{"formula": "Mg2Hg2STe3", "sg": "R3m", "xc": "DFT-r2SCAN", "ΔHf [eV atom⁻¹]": -0.63}
{"formula": "HfSi", "sg": "Cmmm", "xc": "optB88-vdW", "ΔHf [eV atom⁻¹]": -0.45, "observed": "HfSi (Pnma): formation enthalpy = -142.26 kJ/mol, or -0.73719 eV/atom"}
{"formula": "IrNiPd2Si4", "sg": "Pm", "xc": "DFT (LDA)", "ΔHf [eV atom⁻¹]": -0.62}
{"formula": "CuOsSc2", "sg": "P4/mmm", "xc": "OFR2", "ΔHf [eV atom⁻¹]": -0.41}
{"formula": "Fe6MnPt", "sg": "P-6m2", "xc": "rev-vdW-DF2", "remark": "doubtful: it includes the strain energy of another functional's geometry", "ΔHf [eV atom⁻¹]": 0.19}
{"formula": "Sc4TeS2", "sg": "Cmcm", "xc": "SevenNet-0 (machine-learned potential)", "ΔHf [eV atom⁻¹]": -1.41}
{"formula": "Ti4SeTe7", "sg": "Pm", "xc": "vdW-DF-cx", "remark": "doubtful: it includes the strain energy of another functional's geometry", "ΔHf [eV atom⁻¹]": -0.66}
{"formula": "Ag2Al2NiRhTi2", "sg": "F222", "xc": "PET-OMat-S (machine-learned potential)", "ΔHf [eV atom⁻¹]": -0.31}
{"formula": "AlCCr2", "sg": "R3m", "xc": "DFT-PBEsol", "ΔHf [eV atom⁻¹]": -0.22}
{"formula": "As2BiSc3", "sg": "P63/mmc", "xc": "MACE-MPA-0 (machine-learned potential)", "ΔHf [eV atom⁻¹]": -1.15}
{"formula": "ZrPo", "sg": "P63/mmc", "xc": "DFT-PBEsol", "ΔHf [eV atom⁻¹]": -0.31}
{"formula": "Ba2P2Tl", "sg": "Cmc21", "xc": "DFT-r2SCAN", "ΔHf [eV atom⁻¹]": -0.90}